| compound | space group | case | theory | remark | substitutional energy [eV] |
|---|---|---|---|---|---|
| Ti$_3$Al$_5$ | Pmmm, orthorhombic | Sn$_\text{Al}$ defect (site 1 of 4), 1 in 20 | DFT (PBE) | doubtful: it includes the strain energy of another functional's geometry | 0.52 |
| SnSi7 | P-43m | In substituting for Si (next to 4 Si), 1 in 28 | DFT-LDA | doubtful: it includes the strain energy of another functional's geometry | 0.78 |
| Hf8N5 | P-4m2 | C substituting for N (site 3 of 4), 1 in 10 | DFT (PBEsol) | - | 1.88 |
| InGaAsSb | R3m, rhombohedral | Ti$_\text{In}$ defect, 1 in 7 | SevenNet-0 (machine-learned potential) | - | -0.18 |
| MoB$_4$ | Immm, orthorhombic | C$_\text{B}$ defect, 1 in 20 | DFT (PBEsol) | - | 1.82 |
| Sc$_2$GaN$_3$ | I4/mmm, tetragonal | Zr$_\text{Ga}$ defect, 1 in 5 | vdW-DF-cx | doubtful: it includes the strain energy of another functional's geometry | -3.88 |
| ordered AlP$_{0.5}$As$_{0.5}$ | R3m, rhombohedral | Ge$_\text{As}$ defect, under +1.2% of biaxial strain in the (0001) plane ({111} on the underlying cubic axes), 1 in 7 | DFT (PBE) | - | 2.01 |
| In3ScAl2N6 | P31m | Mg substituting for In, 1 in 9 | r2SCAN meta-GGA | - | -0.07 |
| Sn$_3$N$_4$ | P31c, trigonal | C$_\text{N}$ defect (site 4 of 4), 1 in 16 | DFT (PBEsol) | - | 2.98 |
| TaN | P$\bar{3}$m1, trigonal | F$_\text{N}$ defect, under -1.5% of biaxial strain in the (0001) plane, 1 in 18 | SevenNet-l3i5 (machine-learned potential) | - | 0.93 |
| HfMgP2 | R-3m, rhombohedral | substitutional Ge impurity at the P site, 1 in 14 | DFT (PBE) | doubtful: it includes the strain energy of another functional's geometry | 1.96 |
| Cu3AsSe4 | I-42m | Hg substituting for Cu (site 1 of 2), 1 in 12 | DFT (PBEsol) | - | 0.40 |
| Rh$_2$Sn | Pnma, orthorhombic | Ga$_\text{Sn}$ defect, 1 in 8 | r2SCAN meta-GGA | doubtful: it includes the strain energy of another functional's geometry | -0.25 |
| SbFeO$_3$ | R3c, rhombohedral | Zn$_\text{Sb}$ defect, 1 in 6 | DFT (PBEsol) | doubtful | 0.32 |
| In2Al2N3P | Pmm2 | Mg substituting for Al (next to 2 N), 1 in 8 | DFT (PBEsol) | - | 0.42 |
| Sc$_2$Ge$_2$Te$_5$ | P$\bar{3}$m1, trigonal | P$_\text{Te}$ defect (next to 6 Ge), 1 in 20 | DFT-LDA | doubtful: it includes the strain energy of another functional's geometry | 0.50 |